Simulation summary

Task: estimate the r2SCAN+rVV10 result for Ni3Te2Se4(010) [C2/m, No. 12] (slab thickness = 7.3 Å).
Answer: calculated bandgap 0.00 eV

Task: estimate the HSEsol result for YMn2Ga4 [I4/mmm, No. 139].
Answer: calculated bandgap 0.00 eV